Simulation summary

At the DFT (r2SCAN) level, an O atom (bonded to 1 In, 1 Ga and 2 Zn; 3.91 Å from the defect) at interstitial H (charge -1; as a hydroxyl; nearest metals Ga at 2.4 Å, Ga at 2.5 Å, Zn at 2.8 Å, Ga at 2.9 Å and Ga at 3.1 Å) in non-crystalline InGaZnO4 (remark: not checked against measurements; a learned potential made the glass; metals trap two of the electrons, and in HSE06 such forms are almost never as stable as charge +1; without the cell's charged background, about 0.2 eV higher per unit of positive charge; with the core hole its sign may differ) shows an initial-state chemical shift of the O 1s binding energy from its mean in the defect-free film of 0.20 eV and a defect-induced initial-state shift in the O 1s binding energy of the same atom of -0.59 eV.
At the DFT (r2SCAN) level, an O atom (neighbours In at 2.09 Å (which has 4 O), In at 2.13 Å (4 O), In at 2.26 Å (6 O), In at 2.34 Å (6 O); 2.61 Å from the defect) at an O vacancy (charge +2; the missing O was bonded to 3 In and 1 Zn; nearest metals Zn at 2.5 Å, In at 2.6 Å, In at 2.7 Å, In at 2.7 Å and In at 3.0 Å) in amorphous In-Zn-O with In:Zn = 5:1 (remark: not checked against measurements; a learned potential made the glass; without the cell's charged background, about 0.2 eV higher per unit of positive charge; with the core hole its sign may differ) shows an initial-state chemical shift of the O 1s binding energy from its mean in the defect-free film of 0.88 eV and a defect-induced initial-state shift in the O 1s binding energy of the same atom of 0.67 eV.
At the DFT (r2SCAN) level, an O atom (bonded to 2 In and 2 Zn; 2.96 Å from the defect) at an O vacancy holding two H (charge +2; as one H on metal and a hydroxyl; the missing O was bonded to 1 In, 1 Ga and 2 Zn; nearest metals In at 2.0 Å, Zn at 2.2 Å, Zn at 2.4 Å, Ga at 2.6 Å and Zn at 3.5 Å) in In-Ga-Zn oxide (amorphous, 1:1:2 metal atomic ratio) (remark: not checked against measurements; a learned potential made the glass; includes a lasting rearrangement of the glass; without the cell's charged background, about 0.2 eV higher per unit of positive charge; with the core hole its sign may differ) shows an initial-state chemical shift of the O 1s binding energy from its mean in the defect-free film of 0.57 eV and a defect-induced initial-state shift in the O 1s binding energy of the same atom of 0.12 eV.
According to DFT (r2SCAN), an O atom (bonded to 1 Ga and 2 Zn; 3.26 Å from the defect) at interstitial H (charge -1; as a hydroxyl; nearest metals Ga at 2.3 Å, Zn at 2.4 Å, Zn at 2.5 Å, Zn at 2.6 Å and Zn at 2.6 Å) in amorphous In-Ga-Zn oxide (In:Ga:Zn = 1:3:6) (remark: not checked against measurements; a learned potential made the glass; metals trap two of the electrons, and in HSE06 such forms are almost never as stable as charge +1; includes a lasting rearrangement of the glass; without the cell's charged background, about 0.2 eV higher per unit of positive charge; with the core hole its sign may differ) has an initial-state chemical shift of the O 1s binding energy from its mean in the defect-free film of -0.33 eV and a defect-induced initial-state shift in the O 1s binding energy of the same atom of -0.33 eV.
At the DFT (r2SCAN) level, an O atom (bonded to 1 In and 2 Ga; 3.25 Å from the defect) (the higher in shift of 2 such) at an O vacancy (charge +2; the missing O was bonded to 2 In and 1 Ga; nearest metals Ga at 2.0 Å, In at 2.0 Å, In at 2.9 Å, In at 3.4 Å and Ga at 3.5 Å) in In-Ga-Zn oxide (amorphous, 1:2:1 metal atomic ratio) (remark: not checked against measurements; a learned potential made the glass; includes a lasting rearrangement of the glass; without the cell's charged background, about 0.2 eV higher per unit of positive charge; with the core hole its sign may differ) shows an initial-state chemical shift of the O 1s binding energy from its mean in the defect-free film of 0.78 eV and a defect-induced initial-state shift in the O 1s binding energy of the same atom of 0.38 eV.
According to DFT (r2SCAN), an O atom (bonded to 3 In and 1 Zn; 3.30 Å from the defect) at an O vacancy holding one H (charge +1; as H on metal; the missing O was bonded to 3 In and 1 Zn; nearest metals Zn at 2.2 Å, In at 2.2 Å, In at 2.3 Å, In at 2.3 Å and Zn at 3.4 Å) in amorphous In-Zn-O with In:Zn = 2:1 (remark: not checked against measurements; a learned potential made the glass; without the cell's charged background, about 0.2 eV higher per unit of positive charge; with the core hole its sign may differ) has an initial-state chemical shift of the O 1s binding energy from its mean in the defect-free film of 0.03 eV and a defect-induced initial-state shift in the O 1s binding energy of the same atom of -0.17 eV.
At the DFT (r2SCAN) level, an O atom (bonded to 3 In and 1 Ga; 3.63 Å from the defect) at interstitial H (charge +1; as a hydroxyl; nearest metals In at 2.5 Å, In at 2.6 Å, In at 2.8 Å, In at 2.9 Å and In at 2.9 Å) in amorphous In-Ga-O with In:Ga = 3:1 (remark: not checked against measurements; a learned potential made the glass; without the cell's charged background, about 0.2 eV higher per unit of positive charge; with the core hole its sign may differ) shows an initial-state chemical shift of the O 1s binding energy from its mean in the defect-free film of -0.39 eV and a defect-induced initial-state shift in the O 1s binding energy of the same atom of 0.02 eV.
According to DFT (r2SCAN), an O atom (bonded to 2 Ga and 1 Zn; 3.91 Å from the defect) at interstitial H (charge +1; as a hydroxyl; nearest metals Ga at 2.4 Å, Ga at 2.5 Å, Zn at 2.8 Å, Zn at 2.9 Å and Zn at 3.3 Å) in amorphous Ga-Zn-O with Ga:Zn = 2:1 (remark: not checked against measurements; a learned potential made the glass; includes a lasting rearrangement of the glass; without the cell's charged background, about 0.2 eV higher per unit of positive charge; with the core hole its sign may differ) has an initial-state chemical shift of the O 1s binding energy from its mean in the defect-free film of -0.40 eV and a defect-induced initial-state shift in the O 1s binding energy of the same atom of 0.00 eV.
At the DFT (r2SCAN) level, an O atom (bonded to 3 Ga; 3.18 Å from the defect) at an O vacancy holding two H (charge +2; as one H on metal and a hydroxyl; the missing O was bonded to 1 In and 2 Ga; nearest metals Ga at 1.6 Å, Ga at 2.0 Å, In at 2.6 Å, Ga at 3.2 Å and Ga at 3.3 Å) in In-Ga-Zn oxide (amorphous, 1:4:1 metal atomic ratio) (remark: not checked against measurements; a learned potential made the glass; without the cell's charged background, about 0.2 eV higher per unit of positive charge; with the core hole its sign may differ) shows an initial-state chemical shift of the O 1s binding energy from its mean in the defect-free film of -0.14 eV and a defect-induced initial-state shift in the O 1s binding energy of the same atom of 0.21 eV.
At the DFT (r2SCAN) level, an O atom (bonded to 2 In, 1 Ga and 1 Zn; 3.88 Å from the defect) at an O vacancy (charge +2; the missing O was bonded to 3 In and 1 Zn; nearest metals Zn at 2.1 Å, In at 2.4 Å, In at 2.7 Å, In at 2.8 Å and Ga at 3.2 Å) in amorphous In-Ga-Zn oxide (In:Ga:Zn = 4:1:1) (remark: not checked against measurements; a learned potential made the glass; includes a lasting rearrangement of the glass; without the cell's charged background, about 0.2 eV higher per unit of positive charge; with the core hole its sign may differ) shows an initial-state chemical shift of the O 1s binding energy from its mean in the defect-free film of -0.30 eV and a defect-induced initial-state shift in the O 1s binding energy of the same atom of -0.01 eV.
According to DFT (r2SCAN), an O atom (neighbours Zn at 1.93 Å (which has 3 O), Zn at 2.03 Å (4 O), In at 2.06 Å (4 O), Zn at 2.15 Å (4 O); 2.59 Å from the defect) at interstitial H (charge -1; as H on metal; nearest metals Zn at 1.7 Å, Zn at 1.7 Å, Zn at 1.8 Å, In at 2.9 Å and Zn at 3.3 Å) in In-Ga-Zn oxide (amorphous, 5:1:6 metal atomic ratio) (remark: not checked against measurements; a learned potential made the glass; usually not the lowest form at this charge; includes a lasting rearrangement of the glass; without the cell's charged background, about 0.2 eV higher per unit of positive charge; with the core hole its sign may differ) has an initial-state chemical shift of the O 1s binding energy from its mean in the defect-free film of 0.22 eV and a defect-induced initial-state shift in the O 1s binding energy of the same atom of 0.58 eV.
According to DFT (r2SCAN), an O atom (bonded to 2 In, 1 Ga and 1 Zn; 2.79 Å from the defect) at an O vacancy (charge +2; the missing O was bonded to 2 In and 1 Zn; nearest metals Zn at 2.0 Å, In at 2.4 Å, In at 2.5 Å, In at 3.4 Å and In at 3.5 Å) in In-Ga-Zn oxide (amorphous, 5:1:3 metal atomic ratio) (remark: not checked against measurements; a learned potential made the glass; without the cell's charged background, about 0.2 eV higher per unit of positive charge; with the core hole its sign may differ) has an initial-state chemical shift of the O 1s binding energy from its mean in the defect-free film of 0.72 eV and a defect-induced initial-state shift in the O 1s binding energy of the same atom of 0.30 eV.